amorphous In-Ga-Zn-O (In:Ga:Zn = 1:2:1), metal with a share of the trapped electrons at interstitial H (charge -1; with two electrons trapped on metals) by LAK ΔSCF on r²SCAN geometries (remark: not checked against measurements; a learned potential made the glass; without the cell's charged background, about 0.2 eV higher per unit of positive charge; some sites may ionize in a larger cell; most sites include a lasting rearrangement of the glass; most sites are probably less stable than at charge +1) -> mean shift in Ga 2p core-electron binding energy (ΔCEBE) across 8 sites where the atom is gallium, measured from that element's average in the defect-free film -0.58 eV, min. ΔBE(Ga 2p) (8 Ga sites, vs. mean Ga BE of the defect-free film) -1.00 eV, maximum ΔE<sub>B</sub>(Ga 2p) over 8 Ga-occupied sites, referenced to the mean for Ga in the defect-free film -0.15 eV, mean shift in In 3d core-electron binding energy (ΔCEBE) across 14 sites where the atom is indium, measured from that element's average in the defect-free film -0.45 eV, min. ΔBE(In 3d) (14 In sites, vs. mean In BE of the defect-free film) -0.93 eV, maximum ΔE<sub>B</sub>(In 3d) over 14 In-occupied sites, referenced to the mean for In in the defect-free film 0.08 eV
bare Ta(110) substrate, ordered monolayer of the thiol C10H5F17S (R-SH → RS* + ½ H2, R = 1H,1H,2H,2H-perfluorodecyl), packing density 2.61 molecules/nm², 1 per supercell by BEEF-vdW on rev-vdW-DF2 geometries (remark: not checked against measurements) -> reaction energy per molecule relative to the uncoated surface and gas-phase molecules (negative = favorable) -3.25 eV, φ (uncoated substrate) 5.01 eV
elementary step *SiCl<sub>3</sub>OC(CH<sub>3</sub>)(CHC(CH<sub>3</sub>)(O)) → *acac + *SiCl<sub>3</sub> over NiSi<sub>2</sub>(111) (Si-terminated), acac: acetylacetonate by harmonic transition-state theory on RPBE//rev-vdW-DF2 (remark: a lower, chelated state may have been missed; only an estimate, as no saddle converged) -> log10 of the forward rate coefficient in s⁻¹ at 200 °C -1.2, log10 of the forward rate coefficient in s⁻¹ at 300 °C 1.3, log10 of the forward rate coefficient in s⁻¹ at 400 °C 3.1
cubic nickel monoaluminide (NiAl) (No. 221), (100) biaxial tension, equal in-plane strains, zero out-of-plane normal stress by DFT (r2SCAN) -> initial slope of the equibiaxial stress–strain curve 193 GPa
SiF<sub>3</sub>N(CH<sub>3</sub>)<sub>2</sub> surface species on an WSi<sub>2</sub>(112) slab (tetragonal, Si-terminated) by detailed balance with unit sticking on optB88-vdW//rev-vdW-DF2 (remark: the same calculation in rev-vdW-DF2 missed its lab check on binding energies) -> log10 k<sub>des</sub> (s⁻¹) at 200 °C 9.3, log10 k<sub>des</sub> (s⁻¹) at 300 °C 10.7, log10 k<sub>des</sub> (s⁻¹) at 400 °C 11.7
wz-AlN with a cation-site Sc concentration of 27.1%, σ = 0, Al<sub>35</sub>Sc<sub>13</sub>N<sub>48</sub> SQS (one configuration), lowest path found for P reversal of 48 f.u., no constraint on the path by HSE06 on r²SCAN+rVV10 geometries (remark: not checked against measurements) -> polarisation switching barrier 69.8 meV per formula unit
amorphous SiO2 with 4.1 OH per nm², C atom (in a molecule with no bond to the surface; bonded to 3 H and Si; one of 3 alike) of intact adsorbed SiMe3(OEt), coverage 0.69 per nm² by HSE06 ΔSCF on r²SCAN+rVV10 geometries (remark: not checked against measurements; one small patch, and a learned potential made the glass; the surface is metastable, as it has a lower form) -> core-level C 1s binding-energy shift (relative to C bonded to 3 H and Si in gaseous SiMe3(OEt)) -0.33 eV
one Ag atom on a perfect, vacancy-free 1H-TaS<sub>2</sub> ML sheet (freestanding) by RPBE on rev-vdW-DF2 geometries (remark: not checked against measurements) -> cross-layer diffusion barrier starting at the landing site 4.26 eV
amorphous In-Ga-Zn-O (In:Ga:Zn = 2:1:1), Zn atom (bonded to 4 O; to 3 O without the defect; 3.13 Å from the defect) at an O vacancy holding two H (charge 0; as two H on metals; the missing O was bonded to 3 In and 1 Zn; nearest metals In at 2.0 Å, In at 2.2 Å, In at 2.3 Å, Zn at 3.1 Å and Ga at 3.6 Å) by LAK on r²SCAN geometries (remark: such values missed their lab check; a learned potential made the glass; the sign means little, as η is near 1) -> C_Q (e²qQ/h) of ⁶⁷Zn 19.9 MHz
HfF<sub>4</sub>(100) slab with one more HfF<sub>4</sub> unit, ligand transfer F* + HCl → Cl* + HF, which hands Cl to the added Hf atom (originally bonded to 6 F), lateral cell area of 1.52 nm² by rev-vdW-DF2//r²SCAN+rVV10 (remark: not checked against measurements) -> initial-state adsorption energy E<sub>ads</sub> (negative values indicate binding) -0.50 eV, E<sub>rxn</sub>, isolated reactants to isolated products 0.28 eV, reaction energy from the separated reactants to the adsorbed products, before desorption -0.17 eV, E<sub>des</sub> of the gaseous product 0.45 eV
gaseous Rh(MeCp)(CO)2, name: dicarbonyl(methylcyclopentadienyl)rhodium by binary-encounter-Bethe (BEB) theory on Hartree-Fock orbitals with an ωB97M-V threshold (remark: not checked against measurements; Hartree-Fock's electronic state may differ from DFT's) -> maximum total electron-impact ionization cross section 22.8 Å², electron energy at which the ionization cross section peaks 82 eV
Mn substituting for Al at the Σ5 (310)[001] symmetric tilt grain boundary in L12 Al<sub>3</sub>Sc, areal solute density 0.95 atoms/nm² by DFT (PBEsol) (remark: not checked against measurements) -> segregation energy at the most favorable site relative to the corresponding bulk Al<sub>3</sub>Sc site, negative if segregating -1.32 eV
HBr adsorbed on clean Si(100)-p(2×2) with tilted dimers, 1.7 molecules nm⁻², lateral cell area of 1.18 nm² by r²SCAN+rVV10 -> avg. Bader partial charge, added H on 1 Si -0.65 e, r(H-Si), average bond length for added H atoms bonded to 1 Si 1.489 angstrom
isolated system of one neutral phosphorus atom and one neutral copper atom, lowest-lying state found, central collision (b = 0), energy in the centre-of-mass frame by scalar-relativistic ωB97M-V (remark: not checked against measurements) -> closest-approach distance at 1 eV 1.609 angstrom, closest-approach distance at 3 eV 1.523 angstrom, closest-approach distance at 10 eV 1.351 angstrom, closest-approach distance at 30 eV 1.134 angstrom, closest-approach distance at 100 eV 0.884 angstrom, closest-approach distance at 300 eV 0.685 angstrom
clean tungsten (110) surface, reaction Mo(cht)(CO)3 → C10H7MoO3* + H* (by C-H scission; Mo(cht)(CO)3 = tricarbonyl(cycloheptatriene)molybdenum) at a full inhibitor layer of (dimethylamino)trimethylsilane (bound by SiMe3(NMe2) → SiC5H14N* + ½ H2; 2.0 per nm²), cell footprint 1.48 nm², gas pressure set to 10 Pa by transition-state theory on rev-vdW-DF2//r²SCAN+rVV10 (remark: not checked against measurements; assumes that the H is carried off; the inhibitors move aside, over an unknown barrier; with estimated vibrations) -> log10(r<sub>net</sub> / s⁻¹) per site at 150 °C, competing reactions neglected -13.9, log10(r<sub>net</sub> / s⁻¹) per site at 250 °C, competing reactions neglected -12.2, log10(r<sub>net</sub> / s⁻¹) per site at 350 °C, competing reactions neglected -10.9
defect complex V_O + 2 F near the heterointerface of an amorphous SiO<sub>2</sub> film on amorphous InGaZnO<sub>4</sub>, d<sub>int</sub> = 5.6 Å (in a-SiO<sub>2</sub>, from interface #1) by hybrid DFT (HSE06) (remark: one site in one model; the defect moves or rebonds away from this site; not checked against measurements) -> passivation energy gain relative to 2 free F atoms (positive = bound), for charge +2 both with and without the added atoms 4.59 eV, total binding energy with respect to 2 isolated F atoms (positive = stable), Fermi level at the a-InGaZnO<sub>4</sub> valence band edge 4.59 eV